First-principles data

- BiSbTe3, sheet: HSE03 (remark: doubtful) calculated Eg^dir 1.350 eV
- Al2SeTe2 [R-3m]: LDA enthalpy of formation -0.5 eV/atom
- lutetium indium gallium oxide (Lu2InGaO6) [P-6m2]: MACE-MPA-0 (machine-learned potential) bulk modulus B0 158 GPa
- cadmium mercury beryllium sulfide (CdHgBe2S4) [P3m1]: HSE06 calculated VBM–CBM gap 1.9 eV